Calculated properties

Calculations on VTa<sub>3</sub>C<sub>4</sub> (Pm-3m) (lattice fixed to that of Hf<sub>3</sub>VC<sub>4</sub>) with GGA-PBEsol yield a density of states within about 0.2 eV of the Fermi level of 0.482 states/eV per atom, a spin polarisation near the Fermi level of 9.05 %, a shear modulus (Hill average) of 185.5 GPa, a Young's modulus (Hill average) of 437.0 GPa, an elastic constant C12 of 79.67 GPa and an elastic constant C44 of 165.8 GPa. With revTPSS, we obtain for MoTi<sub>3</sub>N<sub>2</sub> (Imm2) (+3% uniaxial deformation along [001]) a density of states within about 0.2 eV of the Fermi level of 0.700 states/eV per atom. With GGA-PBE, we obtain for Li2RhPtGa4 (R-3m) (+2% biaxial strain in the (0001) plane, other dimensions held) a density of states within about 0.2 eV of the Fermi level of 0.328 states/eV per atom, an energy relative to the unstrained cell of 8.264 meV/atom and a mean in-plane stress, positive in tension of 4.466 GPa. With r²SCAN, we obtain for SnPdCuAg (R3m) (P = 3 GPa) a density of states within about 0.2 eV of the Fermi level of 0.307 states/eV per atom.